{"formula": "4H-carborundum", "case": "Au_C defect, 4H polytype, C(h) site, q = +3, no phonon-carrier scattering, directionally averaged", "xc": "r2SCAN + T-matrix and Boltzmann transport", "remark": "this method missed its lab check on dopants that give free carriers; the defect's scattering is probably a little low; rough, as it's largely extrapolated to long waves", "lattice thermal conductivity (LTC) with 1 × 10^21 defects/cm^3 at room temperature [W/mK]": 29.9}
{"formula": "zincblende gallium(III) phosphide", "sg": "F-43m", "case": "Siᵢ defect, charge state +2, free-carrier scattering neglected", "xc": "HSE06 (partly with r2SCAN force constants) + T-matrix and Boltzmann transport", "remark": "the same calculation in r2SCAN missed its lab check on dopants that give free carriers; the defect's scattering is probably a little low; from a small supercell, whose images affect the defect strongly", "κ_lat(300 K) at a defect concentration of 1×10¹⁷ cm⁻³ [W/mK]": 114, "lattice thermal conductivity κL (300 K, 1e18 defects/cm³) [W/mK]": 112, "phononic thermal conductivity at room temperature with 1 × 10¹⁹ defects per cubic centimetre [W/mK]": 98.7, "lattice thermal conductivity at room temperature for a defect concentration of 1 × 10²⁰ cm⁻³ [W/mK]": 58.8, "lattice thermal conductivity (LTC) with 1 × 10^21 defects/cm^3 at room temperature [W/mK]": 26.6}
{"formula": "IGZO", "sg": "R3m", "case": "Nb_Zn defect, modeled as ordered, net charge +3 per defect, ignoring phonon scattering by free carriers, mean over all directions", "xc": "HSE06 (partly with r2SCAN force constants) + T-matrix and Boltzmann transport", "remark": "the same calculation in r2SCAN missed its lab check on dopants that give free carriers; the defect's scattering is probably a little low; the real, disordered material conducts heat much less well", "κ_lat(300 K) at a defect concentration of 1×10¹⁷ cm⁻³ [W/mK]": 25.4, "lattice thermal conductivity κL (300 K, 1e18 defects/cm³) [W/mK]": 25.2, "phononic thermal conductivity at room temperature with 1 × 10¹⁹ defects per cubic centimetre [W/mK]": 23.6, "lattice thermal conductivity at room temperature for a defect concentration of 1 × 10²⁰ cm⁻³ [W/mK]": 17.8, "lattice thermal conductivity (LTC) with 1 × 10^21 defects/cm^3 at room temperature [W/mK]": 9.40}
{"formula": "wurtzite aluminium nitride", "sg": "P6₃mc", "case": "C_Al defect, 1E20 defects/cm3 of charge -1, C relaxes away from the ideal site, phonon scattering by carriers not included", "xc": "r2SCAN + T-matrix and Boltzmann transport", "remark": "this method missed its lab check on dopants that give free carriers; the defect's scattering is probably a little low", "κL (⊥ c, 300 K) [W/mK]": 184, "lattice thermal conductivity along the c axis at room temperature [W/mK]": 175}
{"formula": "alpha-gallium(III) nitride", "case": "Hᵢ defect, +1 charge state, excluding phonon scattering by free carriers, isotropic average", "xc": "r2SCAN + T-matrix and Boltzmann transport", "remark": "this method missed its lab check on dopants that give free carriers; the defect's scattering is probably a little low; rough, as an atom is too loosely held to be harmonic", "κ_lat(300 K) at a defect concentration of 1×10¹⁷ cm⁻³ [W/mK]": 239, "lattice thermal conductivity κL (300 K, 1e18 defects/cm³) [W/mK]": 231, "phononic thermal conductivity at room temperature with 1 × 10¹⁹ defects per cubic centimetre [W/mK]": 189, "lattice thermal conductivity at room temperature for a defect concentration of 1 × 10²⁰ cm⁻³ [W/mK]": 101, "lattice thermal conductivity (LTC) with 1 × 10^21 defects/cm^3 at room temperature [W/mK]": 39.4}
{"formula": "alpha-Ga2O3", "sg": "R-3c", "case": "Mg on Ga's site, charge -1, no free-carrier scattering, averaged over directions", "xc": "PBEsol (partly with r2SCAN force constants) + T-matrix and Boltzmann transport", "remark": "the same calculation in r2SCAN missed its lab check on dopants that give free carriers; the defect's scattering is probably a little low", "κ_lat(300 K) at a defect concentration of 1×10¹⁷ cm⁻³ [W/mK]": 15.3, "lattice thermal conductivity κL (300 K, 1e18 defects/cm³) [W/mK]": 15.2, "phononic thermal conductivity at room temperature with 1 × 10¹⁹ defects per cubic centimetre [W/mK]": 15.2, "lattice thermal conductivity at room temperature for a defect concentration of 1 × 10²⁰ cm⁻³ [W/mK]": 14.8, "lattice thermal conductivity (LTC) with 1 × 10^21 defects/cm^3 at room temperature [W/mK]": 12.3}
{"formula": "zincblende gallium(III) arsenide", "sg": "F-43m", "case": "Sn_As defect, charge state -1, free-carrier scattering neglected", "xc": "PBEsol (partly with r2SCAN force constants) + T-matrix and Boltzmann transport", "remark": "the same calculation in r2SCAN missed its lab check on dopants that give free carriers; the defect's scattering is probably a little low", "κ_lat(300 K) at a defect concentration of 1×10¹⁷ cm⁻³ [W/mK]": 35.9, "lattice thermal conductivity κL (300 K, 1e18 defects/cm³) [W/mK]": 35.7, "phononic thermal conductivity at room temperature with 1 × 10¹⁹ defects per cubic centimetre [W/mK]": 33.8, "lattice thermal conductivity at room temperature for a defect concentration of 1 × 10²⁰ cm⁻³ [W/mK]": 26.1, "lattice thermal conductivity (LTC) with 1 × 10^21 defects/cm^3 at room temperature [W/mK]": 14.7}
{"formula": "cubic diamond (carbon)", "case": "O_C defect, charge state +1, 1 unpaired electron, free-carrier scattering neglected", "xc": "HSE06 (partly with r2SCAN force constants) + T-matrix and Boltzmann transport", "remark": "the same calculation in r2SCAN missed its lab check on dopants that give free carriers; leaves out scattering by the defect's spin or reorientation; from a small supercell, whose images affect the defect strongly", "κ_lat(300 K) at a defect concentration of 1×10¹⁷ cm⁻³ [W/mK]": 2610, "lattice thermal conductivity κL (300 K, 1e18 defects/cm³) [W/mK]": 2520, "phononic thermal conductivity at room temperature with 1 × 10¹⁹ defects per cubic centimetre [W/mK]": 1980, "lattice thermal conductivity at room temperature for a defect concentration of 1 × 10²⁰ cm⁻³ [W/mK]": 1000, "lattice thermal conductivity (LTC) with 1 × 10^21 defects/cm^3 at room temperature [W/mK]": 415}
{"formula": "c-indium sesquioxide", "case": "Ta_In defect, C2 site of the In sublattice, net charge +2, 1x10^20 defects per cm^3, ignoring scattering by free electrons and holes", "xc": "HSE06 (partly with r2SCAN force constants) + T-matrix and Boltzmann transport", "remark": "the same calculation in r2SCAN missed its lab check on dopants that give free carriers; the defect's scattering is probably a little low", "lattice thermal conductivity at room temperature with defect scattering from force-constant changes only [W/mK]": 11.8}
{"formula": "bromellite (beryllia)", "case": "N_O defect, direction-averaged, q = -1, n_def = 1e20 cm⁻³, carrier-phonon scattering not included", "xc": "PBEsol (partly with r2SCAN force constants) + T-matrix and Boltzmann transport", "remark": "the same calculation in r2SCAN missed its lab check on dopants that give free carriers; the defect's scattering is probably a little low; the change in the bonds probably reaches beyond the atoms calculated", "lattice thermal conductivity (T = 300 K, boundary mean free path Λb = 20 nm) [W/mK]": 52.7, "lattice thermal conductivity (T = 300 K, boundary mean free path Λb = 100 nm) [W/mK]": 141, "lattice thermal conductivity (T = 300 K, boundary mean free path Λb = 1000 nm) [W/mK]": 258}
{"formula": "rocksalt magnesia", "case": "Sb_Mg defect, 1×10²⁰ cm⁻³ of defects in the +1 charge state, neglecting phonon-carrier scattering", "xc": "r2SCAN + T-matrix and Boltzmann transport", "remark": "this method missed its lab check on dopants that give free carriers; the defect's scattering is probably a little low", "lattice thermal conductivity at room temperature with defect scattering from force-constant changes only [W/mK]": 41.2}
{"formula": "α-aluminium oxide", "case": "N_O defect, charge state +5, off-site N (interstitial–vacancy-like), free-carrier scattering neglected, defect concentration 1×10²⁰ cm⁻³, directionally averaged", "xc": "r2SCAN + T-matrix and Boltzmann transport", "remark": "this method missed its lab check on dopants that give free carriers; the defect's scattering is probably a little low", "lattice thermal conductivity (T = 300 K, boundary mean free path Λb = 20 nm) [W/mK]": 9.07, "lattice thermal conductivity (T = 300 K, boundary mean free path Λb = 100 nm) [W/mK]": 13.7, "lattice thermal conductivity (T = 300 K, boundary mean free path Λb = 1000 nm) [W/mK]": 20.4}